When Ag on Si's site next to interstitial H in diamond cubic Si (Fd-3m) (charge -1, spin 1/2, about Cs symmetry, nucleus: Si with 3 Si at 2.32 to 2.36 Å and 1 Ag at 2.46 Å, with the most spin, mean of 2 alike) is calculated with PBEsol on HSE06 geometries (remark: not fully relaxed), the atomic spin population (Voronoi partitioning) is 0.167 electrons.